First-principles data

Task: estimate the PBEsol result for Ba,W-codoped polar orthorhombic Hf0.5Zr0.5O2 (Pca2₁) with 3.12% Ba and 3.12% W on the cation sites (mechanically free, single Hf15Zr15BaWO64 SQS, monodomain, long axis as 1, polarization as 3, sign of P taken from the fluorite reference) (remark: not checked against measurements).
Answer: elastic constant C44 81 GPa, elastic constant C55 77 GPa and elastic constant C66 114 GPa